| compound | space group | case | theory | remark | result |
|---|---|---|---|---|---|
| SnSi2 | Imma | - | rSCAN | - | density of states within about 0.2 eV of the Fermi level 0.078 states/eV per atom |
| Ti2Se | P6_3/mmc, hexagonal | - | MS-PBEl | - | density of states within about 0.2 eV of the Fermi level 0.645 states/eV per atom |
| W3Mo | Cmmm, orthorhombic | constrained to the W3Cr lattice | DFT (r2SCAN) | - | density of states within about 0.2 eV of the Fermi level 0.435 states/eV per atom; mean Fermi velocity 8.264 10⁵ m/s |
| ZrTiMoPd | F-43m | - | DFT (r2SCAN) | - | density of states within about 0.2 eV of the Fermi level 0.444 states/eV per atom; mean Fermi velocity 3.791 10⁵ m/s; Drude plasma energy (mean over directions) 3.349 eV; resistivity times mean free path, ρλ (mean over directions) 19.52 10⁻¹⁶ Ω m² |
| RhAuSn2 | P-3m1, trigonal | constrained to the NiAuSn2 lattice | HSE12 | - | density of states within about 0.2 eV of the Fermi level 0.301 states/eV per atom; mean Fermi velocity 12.14 10⁵ m/s |
| WZnAl2 | I-4m2, tetragonal | biaxial ε_∥ = +1%, (001) plane | SOGGA | - | density of states within about 0.2 eV of the Fermi level 0.142 states/eV per atom; energy relative to the unstrained cell 3.156 meV/atom; mean in-plane stress, positive in tension 3.606 GPa |
| TiRu2RhAl2 | P4mm, tetragonal | - | WC | - | density of states within about 0.2 eV of the Fermi level 0.342 states/eV per atom |
| Ni5Cu | P4/mmm, tetragonal | - | BLYP | - | density of states within about 0.2 eV of the Fermi level 1.572 states/eV per atom; spin polarisation near the Fermi level -75.75 %; largest spin moment on one atom 0.665 μB |
| VW3 | P4/mmm, tetragonal | - | HSE12 | - | density of states within about 0.2 eV of the Fermi level 0.272 states/eV per atom; mean Fermi velocity 8.313 10⁵ m/s; shear modulus (Hill average) 131.2 GPa; Young's modulus (Hill average) 344.9 GPa; elastic constant C11 477.7 GPa; elastic constant C12 258.1 GPa |
| Y3AgAl3Si2 | P-62m | - | MS-PBEl | doubtful | density of states within about 0.2 eV of the Fermi level 0.474 states/eV per atom |
| MnGa2Al6 | P-62m, hexagonal | - | PBEsol+SOC | doubtful | density of states within about 0.2 eV of the Fermi level 0.323 states/eV per atom |
| MoRu3 | P63/mmc | - | r2SCAN+D3(BJ)-ATM | - | density of states within about 0.2 eV of the Fermi level 0.907 states/eV per atom |
| CaAgZnSi2 | I-4m2, tetragonal | - | MS2 | - | density of states within about 0.2 eV of the Fermi level 0.195 states/eV per atom |
| CoAg5 | Cmmm, orthorhombic | constrained to the PtAg5 lattice | DFT (PBEsol) | - | density of states within about 0.2 eV of the Fermi level 0.761 states/eV per atom; spin polarisation near the Fermi level -62.05 %; largest spin moment on one atom 1.765 μB |
| V4AuCuC2 | P-6m2, hexagonal | - | SCAN | - | density of states within about 0.2 eV of the Fermi level 0.671 states/eV per atom |
| MgLaAl2 | P4/mmm, tetragonal | - | SCAN | - | density of states within about 0.2 eV of the Fermi level 0.394 states/eV per atom |
| Lu2RuNi3 | R-3m, rhombohedral | biaxial ε_∥ = -1.2%, (10-10) plane | hybrid DFT (HSE06) | - | density of states within about 0.2 eV of the Fermi level 0.679 states/eV per atom; energy relative to the unstrained cell 2.550 meV/atom; mean in-plane stress, positive in tension -2.477 GPa |
| ScZrCu6 | P4/mmm, tetragonal | - | optB88-vdW | - | density of states within about 0.2 eV of the Fermi level 0.915 states/eV per atom |
| Ti2Ga3N5 | Imm2, orthorhombic | constrained to the Sc2Ga3N5 lattice | DFT (r2SCAN) | - | density of states within about 0.2 eV of the Fermi level 0.311 states/eV per atom |
| ZrIr2Pd | P4/mmm | on the lattice of ZrIr2Ni | DFT-LDA | - | density of states within about 0.2 eV of the Fermi level 0.592 states/eV per atom; mean Fermi velocity 5.310 10⁵ m/s |
| Ag3CuIn2 | Pm, monoclinic | - | vdW-DF3-opt1 | - | density of states within about 0.2 eV of the Fermi level 0.266 states/eV per atom |
| BaFeRhP2 | I-4m2, tetragonal | - | rVV10 | - | density of states within about 0.2 eV of the Fermi level 0.472 states/eV per atom |
| BaTeSe2 | P4mm, tetragonal | - | DFT (PBEsol) | doubtful: the k-points may have missed a band edge, or a crossing of bands | density of states within about 0.2 eV of the Fermi level 0.025 states/eV per atom |
| Sc2PtPd | P4/mmm, tetragonal | - | DFT (PBEsol) | - | density of states within about 0.2 eV of the Fermi level 0.627 states/eV per atom; mean Fermi velocity 6.133 10⁵ m/s; shear modulus (Hill average) 36.94 GPa; Young's modulus (Hill average) 101.7 GPa; elastic constant C11 172.1 GPa; elastic constant C12 117.6 GPa |
| AlRh2Si | P4/mmm, tetragonal | - | HSE12s | - | density of states within about 0.2 eV of the Fermi level 0.240 states/eV per atom; mean Fermi velocity 7.507 10⁵ m/s |
| RbBaAgVSe4 | I-4, tetragonal | - | r2SCAN+rVV10 | - | density of states within about 0.2 eV of the Fermi level 0.278 states/eV per atom; spin polarisation near the Fermi level 99.78 %; largest spin moment on one atom 1.141 μB |
| Ru7Cu | Cmm2, orthorhombic | - | DFT-LDA | - | density of states within about 0.2 eV of the Fermi level 0.979 states/eV per atom |
| KBaTa2O6 | Fm-3m | - | DFT (r2SCAN) | - | density of states within about 0.2 eV of the Fermi level 0.168 states/eV per atom |
| TiVAlN | P-6m2, hexagonal | constrained to the TiTaAlN lattice | MS2 | - | density of states within about 0.2 eV of the Fermi level 0.691 states/eV per atom |
| NbPdPt | Imm2, orthorhombic | constrained to the NbCoPd lattice | SCAN+rVV10 | - | density of states within about 0.2 eV of the Fermi level 0.493 states/eV per atom; mean Fermi velocity 4.803 10⁵ m/s |
| VNi | P2_1/m, monoclinic | - | DFT (PBEsol) | - | density of states within about 0.2 eV of the Fermi level 1.221 states/eV per atom; mean Fermi velocity 2.493 10⁵ m/s |
| Mn2OsSi | Pmmm | on the lattice of Mn2FeSi | DFT (PBEsol) | - | density of states within about 0.2 eV of the Fermi level 0.792 states/eV per atom; mean Fermi velocity 2.301 10⁵ m/s; spin polarisation near the Fermi level 55.91 %; largest spin moment on one atom 2.213 μB |